First-principles data

1. Ru(acac)2(CO)2 adsorbed on Ru(10-15) precovered with 5.9 O per nm², 1.69 nm² cell, acac: acetylacetonate: rev-vdW-DF2 (remark: the layer rearranges into a higher form than its reference, and a lower one may exist; the search may have missed a lower arrangement of the layer) shortest bond from adsorbate Ru to surface Ru 2.86 Å, shortest bond from adsorbate C to surface Ru 1.98 Å, shortest bond from adsorbate O to surface Ru 2.16 Å, longest C-C bond length within the adsorbate 1.51 Å, longest Ru-O bond length within the adsorbate 2.13 Å, longest C-O bond length within the adsorbate 1.35 Å